CHCHCCCH* → CHCCCH* + CH* on Si-terminated IrSi(011) (b < a < c); harmonic transition-state theory on r2SCAN+rVV10//rev-vdW-DF2 (remark: the same calculation in rev-vdW-DF2 missed its lab check on barriers); decadic logarithm of the forward rate coefficient in s⁻¹ at 200 °C: -6.1; decadic logarithm of the forward rate coefficient in s⁻¹ at 300 °C: -2.8; decadic logarithm of the forward rate coefficient in s⁻¹ at 400 °C: -0.5; log10 k_b (s⁻¹ per site, unit coverages) at 300 °C: 9.2
CH₃* dissociation to CH₂* + H* at the (111) surface of rhodium; harmonic transition-state theory on r2SCAN+rVV10//rev-vdW-DF2 (remark: the same calculation in rev-vdW-DF2 missed its lab check on barriers; the slab's lower magnetic state isn't used); decadic logarithm of the forward rate coefficient in s⁻¹ at 200 °C: 9.6; decadic logarithm of the forward rate coefficient in s⁻¹ at 300 °C: 10.2; decadic logarithm of the forward rate coefficient in s⁻¹ at 400 °C: 10.6; log10 k_b (s⁻¹ per site, unit coverages) at 300 °C: 7.4
reaction Mo((CH3)3CN)2(HN(CH3)2)(NH)* → Mo((CH3)3CN)2(NH)* + HN(CH3)2* on Mo/N-terminated β-Mo2N(001); harmonic transition-state theory on r2SCAN+rVV10//rev-vdW-DF2 (remark: the same calculation in rev-vdW-DF2 missed its lab check on barriers); decadic logarithm of the forward rate coefficient in s⁻¹ at 200 °C: 10.5; decadic logarithm of the forward rate coefficient in s⁻¹ at 300 °C: 10.9; decadic logarithm of the forward rate coefficient in s⁻¹ at 400 °C: 11.2; log10 k_b (s⁻¹ per site, unit coverages) at 300 °C: 2.4
Cl atom transfer from adsorbed AlBr₂Cl to the Al-terminated Al₃Ta(110) surface, leaving AlBr₂*; harmonic transition-state theory on rev-vdW-DF2 (remark: this method missed its lab check on barriers; no saddle was found on the path); decadic logarithm of the forward rate coefficient in s⁻¹ at 200 °C: 9.0; decadic logarithm of the forward rate coefficient in s⁻¹ at 300 °C: 9.9; decadic logarithm of the forward rate coefficient in s⁻¹ at 400 °C: 10.5; log₁₀ of the surface reaction probability per collision from the gas phase at 300 °C: 0.0
the reaction Ru(dmbd)(CO)3* → Ru(CO)3* + dmbd* on Ru(0001) precovered with 7.5 NH per nm², 1.59 nm² cell, dmbd: 2,3-dimethylbutadiene; harmonic transition-state theory on rev-vdW-DF2 (remark: this method missed its lab check on clean surfaces' barriers; a lower path may have been missed; only an estimate, as no saddle converged; may be too fast, as any rise to the separated fragments isn't counted); decadic logarithm of the forward rate coefficient in s⁻¹ at 200 °C: 1.7; decadic logarithm of the forward rate coefficient in s⁻¹ at 300 °C: 4.1; decadic logarithm of the forward rate coefficient in s⁻¹ at 400 °C: 5.8; log₁₀ of the reaction probability per gas-surface collision at 300 °C, without blocking by the layer: 0.0
reaction Al(N(CH3)2)2(acac)* → Al(N(CH3)2)2* + acac* on Al-terminated RuAl(100), acac: acetylacetonate; harmonic transition-state theory on RPBE//rev-vdW-DF2; decadic logarithm of the forward rate coefficient in s⁻¹ at 200 °C: -5.9; decadic logarithm of the forward rate coefficient in s⁻¹ at 300 °C: -2.7; decadic logarithm of the forward rate coefficient in s⁻¹ at 400 °C: -0.4; log10 k_b (s⁻¹ per site, unit coverages) at 300 °C: 3.0; log₁₀ of the surface reaction probability per collision from the gas phase at 300 °C: -14.8
CCC(ads) → C2(ads) + C(ads) on Ir(211); harmonic transition-state theory on optB88-vdW//rev-vdW-DF2 (remark: the same calculation in rev-vdW-DF2 missed its lab check on barriers; the barrier may be too low, as DFT didn't follow the whole path); decadic logarithm of the forward rate coefficient in s⁻¹ at 200 °C: -1.4; decadic logarithm of the forward rate coefficient in s⁻¹ at 300 °C: 1.1; decadic logarithm of the forward rate coefficient in s⁻¹ at 400 °C: 2.9; log10 k_b (s⁻¹ per site, unit coverages) at 300 °C: -4.9
dissociation of adsorbed SiHF into adsorbed SiH and F on Si/Ti-terminated C54 TiSi₂(131) (a < b < c setting); harmonic transition-state theory on optB88-vdW//rev-vdW-DF2 (remark: the same calculation in rev-vdW-DF2 missed its lab check on barriers; the saddle is mainly another motion than the bond's breaking); decadic logarithm of the forward rate coefficient in s⁻¹ at 200 °C: 10.8; decadic logarithm of the forward rate coefficient in s⁻¹ at 300 °C: 11.1; decadic logarithm of the forward rate coefficient in s⁻¹ at 400 °C: 11.4; log10 k_b (s⁻¹ per site, unit coverages) at 300 °C: 4.4
the reaction CH3N(CH)CH3* → CH3N(C)CH3* + H* on Cu(111); harmonic transition-state theory on RPBE//rev-vdW-DF2; decadic logarithm of the forward rate coefficient in s⁻¹ at 200 °C: 6.5; decadic logarithm of the forward rate coefficient in s⁻¹ at 300 °C: 7.7; decadic logarithm of the forward rate coefficient in s⁻¹ at 400 °C: 8.5; log10 k_b (s⁻¹ per site, unit coverages) at 300 °C: 6.7
the reaction Al(iPr-amd)(CH3)* → Al(iPr-amd)* + CH3* on Al/Co-terminated CoAl(110), iPr-amd: N,N'-diisopropylacetamidinate; harmonic transition-state theory on rev-vdW-DF2 (remark: this method missed its lab check on barriers; no saddle, as the path falls straight to the products); decadic logarithm of the forward rate coefficient in s⁻¹ at 200 °C: 11.3; decadic logarithm of the forward rate coefficient in s⁻¹ at 300 °C: 11.5; decadic logarithm of the forward rate coefficient in s⁻¹ at 400 °C: 11.7; log10 k_b (s⁻¹ per site, unit coverages) at 300 °C: 6.1
I atom transfer from adsorbed WO₂I₂ to the Si-terminated (112) surface of tetragonal WSi₂, leaving WO₂I*; harmonic transition-state theory on optB88-vdW//rev-vdW-DF2 (remark: the same calculation in rev-vdW-DF2 missed its lab check on barriers; the surface itself rearranges; the saddle is mainly another motion than the bond's breaking); decadic logarithm of the forward rate coefficient in s⁻¹ at 200 °C: 9.7; decadic logarithm of the forward rate coefficient in s⁻¹ at 300 °C: 10.1; decadic logarithm of the forward rate coefficient in s⁻¹ at 400 °C: 10.5
Co(CH₂CHCH₂)(CO)₂* → Co(CO)₂* + CH₂CHCH₂* on Co(0001); harmonic transition-state theory on RPBE//rev-vdW-DF2; decadic logarithm of the forward rate coefficient in s⁻¹ at 200 °C: 5.9; decadic logarithm of the forward rate coefficient in s⁻¹ at 300 °C: 7.1; decadic logarithm of the forward rate coefficient in s⁻¹ at 400 °C: 7.9; log10 k_b (s⁻¹ per site, unit coverages) at 300 °C: 6.4
decomposition of chemisorbed or physisorbed AlI₃ to surface-bound AlI₂ and I on Al/Ir-terminated IrAl(110); harmonic transition-state theory on r2SCAN+rVV10//rev-vdW-DF2 (remark: the same calculation in rev-vdW-DF2 missed its lab check on barriers; it probably has a faster way to split); decadic logarithm of the forward rate coefficient in s⁻¹ at 200 °C: 12.3; decadic logarithm of the forward rate coefficient in s⁻¹ at 300 °C: 12.3; decadic logarithm of the forward rate coefficient in s⁻¹ at 400 °C: 12.3; log10 k_b (s⁻¹ per site, unit coverages) at 300 °C: 11.5; log₁₀ of the surface reaction probability per collision from the gas phase at 300 °C: 0.0
elementary step TiCl₄* + AlI₂* → AlClI₂* + TiCl₃* on Al-terminated Al₃Ti(110); harmonic transition-state theory on RPBE//rev-vdW-DF2 (remark: the saddle has no imaginary mode on a rigid slab; the program warned about an electronic state); log10 k_fwd (s⁻¹ per site, unit coverages) at 200 °C: 7.1; log10 k_fwd (s⁻¹ per site, unit coverages) at 300 °C: 8.1; log10 k_fwd (s⁻¹ per site, unit coverages) at 400 °C: 8.8; log10 k_b (s⁻¹ per site, unit coverages) at 300 °C: 9.3
the reaction MoH2* + H* → MoH* + H2* on Mo(111); harmonic transition-state theory on optB88-vdW//rev-vdW-DF2 (remark: the same calculation in rev-vdW-DF2 missed its lab check on barriers); log10 k_fwd (s⁻¹ per site, unit coverages) at 200 °C: 2.3; log10 k_fwd (s⁻¹ per site, unit coverages) at 300 °C: 4.4; log10 k_fwd (s⁻¹ per site, unit coverages) at 400 °C: 5.9
the reaction Rh(CH2CHCH)(CO)2* → Rh(CO)2* + CH2CHCH* on Al/Rh-terminated RhAl(110); harmonic transition-state theory on rev-vdW-DF2 (remark: this method missed its lab check on barriers; the saddle has no imaginary mode on a rigid slab); decadic logarithm of the forward rate coefficient in s⁻¹ at 200 °C: 8.4; decadic logarithm of the forward rate coefficient in s⁻¹ at 300 °C: 9.2; decadic logarithm of the forward rate coefficient in s⁻¹ at 400 °C: 9.7; log10 k_b (s⁻¹ per site, unit coverages) at 300 °C: 10.4